Simulation summary

gaseous PtI by ωB97M-V//PBE0-D3(BJ) (remark: spin-orbit coupling is treated only roughly; the program warned about an electronic state) -> ground-state spin multiplicity 2
cubic Y2O3, diffusion of oxygen-site carbon via oxygen vacancies, path: the lowest for long-range travel, charge 0 by HSE06 (remark: a rival form or path lies close; not checked against measurements) -> migration volume (positive if pressure raises the barrier) 9.9 Å³, slope of the migration barrier with tensile biaxial strain in the (001) plane (minimum over orientations) -209 meV/%, slope of the migration barrier with tensile biaxial strain in the (001) plane (maximum over orientations) 7 meV/%, slope of the migration barrier with tensile strain under uniaxial stress along [110] (minimum over orientations) -95 meV/%, slope of the migration barrier with tensile strain under uniaxial stress along [110] (maximum over orientations) 15 meV/%
reaction Si(CH3)3-OCH2CH3 + H2O (Si–O cleavage, aq), 3 further explicit waters, in pure water, direct path with no adduct by DLPNO-CCSD(T)/CBS//B3LYP-D4 plus ωB97M-V/SMD solvation (remark: this method missed its lab check) -> Gibbs energy barrier at 25 °C (largest rise from the reactants or any minimum reached first) 160.0 kJ/mol, log10 of the Eyring rate per bond in s⁻¹ (25 °C, in pure water) -15.2
gas-phase oxidative addition Ir(EtCp) + CH3OH → IrH(CH3O)(EtCp) by ωB97X-D3(BJ) -> Hirshfeld charge on the Ir in the product 0.17 e
wurtzite Al0.75Sc0.25N with Hf on 6.25% of the cation sites and compensating vacancies on 2.08% of the cation sites, (0001) film at +2% biaxial strain, one quasi-random Al32Sc12Hf3N48 cell, single domain by r²SCAN (remark: not checked against measurements) -> piezoelectric constant e31 -0.58 C/m², piezoelectric constant e15 -0.08 C/m², piezoelectric constant e31,f of a clamped film -2.78 C/m²
gas-phase dissociation BMe2(OH2)⁻ (in loosely held pieces) → BMe2⁻ + H2O by ωB97M-V//ωB97X-D3(BJ) (remark: not checked against measurements) -> dissociation energy at 0 K 0.66 eV
the gas-phase reaction SiH3(CH2SiMe3) → SiH2 + SiMe4 by r2SCAN-D4//PBE0-D3(BJ) -> reaction enthalpy at 298 K 251.2 kJ/mol
ZrO2:Sr (Pca2₁, 3.12% cation-site substitution, 1.56% of O sites vacant for charge balance), (001) film at -2% biaxial strain, one quasi-random Zr31SrO63 cell, lowest unconstrained path found for polarization reversal in 32 formula units by r2SCAN+rVV10 (remark: not checked against measurements; the path passes a structure below both polar states) -> switching barrier 25.3 meV per formula unit
tetragonal (P42/nmc) Hf0.5Zr0.5O2 with Gd on 6.25% of the cation sites and compensating vacancies on 1.56% of the O sites, clamped to the polar phase's (001) plane at -2% biaxial strain, in its own lowest orientation, one quasi-random Hf15Zr15Gd2O63 cell by r2SCAN+rVV10 (remark: this method missed its lab check) -> mean static permittivity (at fixed strain) 38.7, static permittivity normal to the film (at fixed strain, with its fourfold axis along the film's normal) 21.2, lowest principal static permittivity (at fixed strain) 21.2, middle principal static permittivity (at fixed strain) 41.7, highest principal static permittivity (at fixed strain) 53.2
ZnO:In (P63mc, [In] = 1.2×10²¹ cm⁻³, 2.78% of Zn sites), periodic array of neutral dopants, at the undoped r2SCAN lattice, no spin-orbit coupling by r²SCAN (remark: not checked against measurements) -> Fermi level above the conduction band edge 1.191 eV
RhP3 in Im-3 by r2SCAN+rVV10//rev-vdW-DF2 (remark: not checked against measurements) -> energy of formation (from solid Rh and black phosphorus) -0.67 eV/atom
gaseous SiMe3(nBu), name: butyltrimethylsilane by ωB97M-V//ωB97X-D3(BJ) (remark: not checked against measurements) -> vertical ionization energy 9.74 eV, adiabatic ionization energy 8.73 eV
dehydrated a-SiO2 surface carrying free OH groups (1.4 per nm²) alongside strained, exposed Si atoms, Al atom (bonded to 3 Cl, and to O of the surface) of intact adsorbed AlCl3, coverage 0.69 per nm² by PBEsol ΔSCF on r2SCAN+rVV10 geometries (remark: its lab check passed, but had no case like this; one small patch, and a learned potential made the glass; the surface is metastable, as it has a lower form; its calibration, in a metal, may not carry over; at best metastable, as a reacted form is lower) -> core-level Al 2p3/2 binding energy (from the vacuum level of the adsorbate-free surface, calibrated to one measured line) 80.57 eV
indium-doped wurtzite GaN (33.3% of cation sites), (0001) film at -1% biaxial strain, one quasi-random Ga32In16N48 cell, uniform polarization reversal through the layered hexagonal structure by PBEsol (remark: the same calculation in r2SCAN+rVV10 missed its lab check; real films switch at far lower fields) -> intrinsic coercive field from the path's steepest slope (forward) 43.4 MV/cm, intrinsic coercive field from the path's steepest slope (backward) 43.4 MV/cm
Cl/Si(001)-(2×1) with rebonded SB-type steps, reaction GeH4(g) + Cl* → GeH3* + HCl(g) (exchange with a surface group; the two bonds swap partners) at a surface Si atom that is rebonded to a step, 4.73 nm² cell by RPBE//r2SCAN+rVV10 (remark: not checked against measurements) -> adsorption energy before reaction (negative if bound) 0.26 eV, reaction energy (from the separated reactants to the separated products) 0.55 eV, reaction energy (from the separated reactants to the adsorbed products, before desorption) 1.24 eV, desorption energy of the gaseous product -0.69 eV
V3CAs in Cmcm, r2SCAN structure, axes a < c < b by r2SCAN+SOC -> ballistic conductance per area (across the (111) plane) 0.642 ×10¹⁵ S/m²